DFT results

We ran rSCAN on Ta2Mo2Si2BC5 (#8) (close pair) and found that its D(E) averaged from about 0.4 eV below to about 0.4 eV above E_F is 0.459 states/eV per atom.
We ran DFT (r2SCAN) on neutral antisite lanthanum on the calcium sublattice (La_Ca) in CaLa3Te4 (#194) (64-atom cell) and found that its D(E) averaged from about 0.4 eV below to about 0.4 eV above E_F is 0.617 states/eV per atom.
When Mg substituting for In in AuIn2 (Fm-3m) (1 in 16) is calculated with hybrid DFT (HSE06) (remark: doubtful), the D(E) averaged from about 0.4 eV below to about 0.4 eV above E_F is 0.272 states/eV per atom.
When La2Ni3Ga2 (P21/m) is calculated with MS-PBEl, the D(E) averaged from about 0.4 eV below to about 0.4 eV above E_F is 0.667 states/eV per atom.
We ran HLE17 on a neutral Pt vacancy in Mg8Pt2Bi3 (Cmmm) (26-atom cell) and found that its D(E) averaged from about 0.4 eV below to about 0.4 eV above E_F is 0.350 states/eV per atom.
We ran MS-B86bl on ScHfCoZn (#99) and found that its D(E) averaged from about 0.4 eV below to about 0.4 eV above E_F is 0.572 states/eV per atom and its spin polarization ratio near the Fermi energy is 15.26 %.
When ZrTiTa12W2 (#202) is calculated with SCAN+rVV10, the D(E) averaged from about 0.4 eV below to about 0.4 eV above E_F is 0.948 states/eV per atom and the ΔH_mix relative to TiTa6W (Pm-3) and ZrTa6W (Pm-3) is -9.458 meV per atom.
We ran DFT-PBEsol on chlorine incorporated on the sulfur sublattice (Cl_S) (next to 3 Sn) in WSn3S4Se4 (#160) (1 in 8) (remark: doubtful: the average over energy may be far from the value at the Fermi level itself, and can even change the other way) and found that its D(E) averaged from about 0.4 eV below to about 0.4 eV above E_F is 0.380 states/eV per atom.
We ran MGGAC on Rh3PtAl4 (#123) and found that its D(E) averaged from about 0.4 eV below to about 0.4 eV above E_F is 0.291 states/eV per atom.
When lead incorporated on the silicon sublattice (Pb_Si) (next to 4 C) in Sn2Si3C2Ge3 (#119) (1 in 15) is calculated with DFT (r2SCAN), the D(E) averaged from about 0.4 eV below to about 0.4 eV above E_F is 0.144 states/eV per atom.
When Mo2C (Pnnm) is calculated with DFT (LDA) (remark: doubtful: the average over energy may be far from the value at the Fermi level itself, and can even change the other way), the D(E) averaged from about 0.4 eV below to about 0.4 eV above E_F is 0.585 states/eV per atom.
We ran hybrid DFT (HSE06) on gold incorporated on the ruthenium sublattice (Au_Ru) in Ba2RuIrGa6 (#225) (1 in 4) and found that its D(E) averaged from about 0.4 eV below to about 0.4 eV above E_F is 0.283 states/eV per atom.